Calculated properties

Crystal	Symmetry	System	Method	Remark	Result	measured
SrMg2N2	P4mm	-	DFT-PBEsol	-	calculated minimum vertical band gap 1.370 eV	-
cubic perovskite BaTiO3	-	biaxially strained by +1.6% in the (001) plane, cell otherwise fixed	DFT-r2SCAN	doubtful	strain-induced change in total energy 8.274 meV per atom	-
fluorite TiO2	-	-	revPBE	doubtful: it includes the strain energy of another functional's geometry	structural energy difference relative to the P42/nmc form 174.1 meV per atom	-
PbF2	Fm-3m	-	vdW-DF	-	calculated Eg 4.5 eV	band gap 5.0 eV (CaF2 type, approximate)